DFT results

rev-vdW-DF2 run on CH2NCH* on Si-terminated IrSi(011) (b < a < c) at a preadsorbed Si coverage of 7.6 nm⁻², in-plane cell area 1.57 nm² finished: shortest C-Si distance (adsorbate C, surface Si) = 1.97 Å, shortest N-Si distance (adsorbate N, surface Si) = 1.90 Å, length of the longest C-H bond within the adsorbed species = 1.10 Å, length of the longest C-N bond within the adsorbed species = 1.45 Å